DFT results

At the PBEsol level, ordered In0.5Al0.5P [P-4m2, tetragonal] (-0.5% biaxial strain parallel to (001)) shows a static dielectric constant of 12.
According to r2SCAN, ordered Ga0.2Al0.8P0.8As0.2 [R3m, rhombohedral] (8 GPa) has a static dielectric constant of 10.
According to PBEsol, ordered Mg0.5Zn0.5O [P-6m2, hexagonal] (+1.6% axial strain along [0001] at fixed cross-section) has a static dielectric constant of 15.
According to PBE, Ge3SiO8 [C2] (-0.8% biaxial strain in the (010) plane) has a static dielectric constant of 5.
When YAlO3 (Pnma) at ambient pressure is measured, the static permittivity is 15.7 (at 10 GHz). According to PBEsol, yttrium monoaluminate [R32, rhombohedral] (2 GPa) has a static dielectric constant of 18.
At the PBEsol level, ordered Ge0.5Si0.5O2 [Cmmm, orthorhombic] (+2.4% biaxial strain parallel to (001)) shows a static dielectric constant of 15.
Measurements on Ge3N4 (phase not stated) find a static permittivity of 6.5 (film). According to PBE, β-Ge3N4 [P63/m] (+3% biaxial strain in the (0001) plane) (remark: doubtful) has a static dielectric constant of 11.
In experiments on LaScO3 (Pnma), the static permittivity is 30 (298 K). At the PBE level, lanthanum scandium oxide [P3m1, trigonal] shows a static dielectric constant of 26.
According to PBEsol, WSO6 [P4mm, tetragonal] has a static dielectric constant of 70.
Experimentally, KO3Br (R3m) has a static permittivity of 7.3 (298 K, at 2 MHz). According to PBEsol, KO3Br [R3m, rhombohedral] has a static dielectric constant of 7.
According to PBEsol, rubidium tetrachloroplatinate(II) [P4/mmm, tetragonal] has a static dielectric constant of 5.
At the PBEsol level, LiNaO [P4/nmm, tetragonal] (-1.6% biaxial strain parallel to (001)) shows a static dielectric constant of 9.
According to r2SCAN, rosiaite (lead metaantimonate) (+0.8% biaxial strain parallel to (10-10)) has a static dielectric constant of 17.
According to PBEsol, ordered Cd0.25Zn0.75S0.5Se0.5 [R3m, rhombohedral] (+2.4% biaxial (11-20) strain at constant perpendicular cell length) (remark: doubtful) has a static dielectric constant of 11.
At the PBE level, Rb2Mg2SbBi [P4mm, tetragonal] (remark: doubtful) shows a static dielectric constant of 15.
According to PBE, ordered Mg0.5Cd0.5GeO2 [Pm, monoclinic] has a static dielectric constant of 13.